Calculated properties

SiO<sub>2</sub>(101) (α-cristobalite, single SiOH: 4.9 nm⁻²), surface O atom (bonded to Si, and to Zr of the adsorbate; 0.4 Å below the adsorbate-free surface's top heavy atom) beside the adsorbed product of the step O-Zr(NEtMe)3* + O3 → O-Zr(NEtMe)2(NMeCHMe-OOOH)* (earlier: Zr(NEtMe)4 binds at O-H and loses NEtMe as HNEtMe), adsorbed at an areal density of 0.61/nm²; r2SCAN+rVV10 (remark: the product may have lower forms); bond length O-Si 1.59 Å; bond length O-Zr (to the adsorbate) 2.03 Å